At the LDA level, Cd₆SSe₃Te₂ (No. 5) (remark: doubtful: it includes the strain energy of another functional's geometry) shows an energy of mixing from Cd3Se2Te and Cd3S2Te in the I-4m2 structure of 1.021 meV/atom.